DFT results

ωB97X-D3(BJ) gives gaseous SnBr2I (name: dibromoiodotin) a Sn(center)–Br(ligand) distance of 2.464 Å, a distance between the tin and iodine atoms of 2.644 Å, a Br–Sn–Br interatomic angle of 106 deg and a Br-Sn-I bond angle of 109 deg.